Task: estimate the rVV10 result for FeCoPt6 (space group Fm-3m) (1 + 1 superlattice).
Answer: N(E) within ~0.4 eV of E_F 1.199 states/eV per atom, spin polarization near the Fermi level -38.81 %, highest spin moment of any atom 3.238 μ_B, magnetocrystalline anisotropy energy (MAE, easy axis positive) 0.000 meV per atom, MAE density (easy axis if positive) 0.000 MJ/m³ and element-resolved orbital moment for the most magnetic element 0.106 μ_B

Task: estimate the r2SCAN meta-GGA result for Y3PdZn2 (space group P4/mmm, no. 123).
Answer: N(E) within ~0.4 eV of E_F 0.618 states/eV per atom

Q: What does r2SCAN meta-GGA give for Nb2Co2In (space group P4/mbm, no. 127)?
A: The N(E) within ~0.4 eV of E_F is 0.662 states/eV per atom.

Q: What does r2SCAN meta-GGA give for Ti2TaWMo2Co2 (space group Pmm2) (1 + 1 superlattice)?
A: The N(E) within ~0.4 eV of E_F is 0.795 states/eV per atom, the spin polarization near the Fermi level is 22.41 % and the highest spin moment of any atom is 1.606 μ_B.

Q: What does r2SCAN meta-GGA give for SrCaAg (space group Cmcm)?
A: The N(E) within ~0.4 eV of E_F is 0.849 states/eV per atom.

Task: estimate the vdW-DF-cx result for CoCuF4 (space group P-42_1m, no. 113) (2 + 2 superlattice) (remark: doubtful: the run may have ended in a false, metastable or unconverged electronic or spin state).
Answer: N(E) within ~0.4 eV of E_F 0.992 states/eV per atom, spin polarization near the Fermi level -42.14 % and highest spin moment of any atom 2.738 μ_B

Q: What does r2SCAN meta-GGA give for La2AuZnSiGe (space group P-6m2, no. 187) (1 + 1 superlattice)?
A: The N(E) within ~0.4 eV of E_F is 0.603 states/eV per atom.

Q: What does BEEF-vdW give for Co2PtPdSi2 (space group P-4m2, no. 115)?
A: The N(E) within ~0.4 eV of E_F is 0.621 states/eV per atom.

Task: estimate the mBEEF result for TaMoRu2Si2 (space group Pmm2, no. 25) (2 + 2 superlattice).
Answer: N(E) within ~0.4 eV of E_F 0.450 states/eV per atom

Task: estimate the SG4 result for ZrSn (space group Cmcm, no. 63).
Answer: N(E) within ~0.4 eV of E_F 0.470 states/eV per atom

Q: What does HSE06 hybrid DFT give for Cr4Ga (space group I4/m, no. 87)?
A: The N(E) within ~0.4 eV of E_F is 0.416 states/eV per atom.

Task: estimate the r2SCAN meta-GGA result for TaNbN2 (space group Pmm2, no. 25) (2 + 2 superlattice).
Answer: N(E) within ~0.4 eV of E_F 0.122 states/eV per atom

Q: What does DFT-LDA give for Pd2AgGa (space group P4/mmm, no. 123)?
A: The N(E) within ~0.4 eV of E_F is 0.300 states/eV per atom.

Q: What does HSE06 hybrid DFT give for Ti2Mo2GeSi (space group P4mm)?
A: The N(E) within ~0.4 eV of E_F is 0.555 states/eV per atom.

Q: What does HSE06 hybrid DFT give for LaCo2BC (space group I4mm)?
A: The N(E) within ~0.4 eV of E_F is 0.261 states/eV per atom.

Q: What does vdW-DF-cx give for ZrPdGa (space group P6_3/mmc, no. 194)?
A: The N(E) within ~0.4 eV of E_F is 0.542 states/eV per atom.